Simulation summary

Crystal	Symmetry	System	Method	DOS near E_F (about ±0.4 eV) [states/eV per atom]
Ta4IrC2	P21/m	neutral Ta vacancy (15-fold site), 28-atom cell	PBEsol	0.469
N4Nb2VZr	#25	Sb_Nb center (site 1 of 2), x_Sb = 25%	AM05	0.342
Hf2Se10TaZr2	#164	Hf_i× center, supercell of 45 atoms	HSE06+D3(BJ)	0.283
TaSi2	P3212	Mn substituting for Ta, 1 in 9	r2SCAN	0.286
Hf2Ni2Sn	#136	(100) surface, 3.5 Å slab	PBEsol	1.054
Sr2Ag5Al3	C222	Li substituting for Ag (site 4 of 4), 1 in 15	r2SCAN	0.323
MgZr3	#123	Hf_Zr center (next to 12 Zr), substitution level 1/27	r2SCAN	0.915
CaGeIr2Si	#129	-	PBEsol	0.439
Ga5Ti5Zn2	#12	Ta_Ti center (next to 6 Ga, 2 Ti and 4 Zn), x_Ta = 20%	AM05	0.568
α-iron disilicide	-	Ag_Si center, substitution level 1/16	HSE06	0.141
S7TaTeW3	#156	v_S× center (site 7 of 7), supercell of 36 atoms	HSE06+D3(BJ)	0.071
NbPSc	#62	-	vdW-DF3-opt1	0.508
Mo3NbS2Se6	#187	Te_Se center (site 3 of 3), substitution level 1/18	HSE06+D3(BJ)	0.158
Mg2Pt4AlSi3	P-4m2	neutral Al vacancy, 40-atom cell	HSE06	0.332
MgIr4Zn2Ga	P4/mmm	neutral Zn vacancy (site 2 of 2), 32-atom cell	HSE06	0.370
nickel selenide	#166	Cu_Ni center, substitution level 1/14	r²SCAN+D3(BJ)	0.733
titanium(III) sulfide	#163	-	GFN1-xTB (tight binding)	2.430
HfMoN6Nb4	#146	C_N center (site 1 of 2), x_C = 8.33%	HSE06	0.186
CoV3	#223	Pt_Co center, substitution level 1/8	HSEsol	0.606
BiIn3Sb2Te9	#1	v_Te× center (site 3 of 9), supercell of 30 atoms	rVV10	0.328
Ba2Cu5Pt5	#47	-	vdW-DF3-opt2	0.409
C6Ta2WZr3	#1	-	HSE06	0.249
SrAu4As2	P42/mnm	-	r²SCAN+D3(BJ)-ATM	0.255
Co7Ge6Zr4	#229	v_Ge× center, supercell of 34 atoms	r²SCAN+rVV10	0.584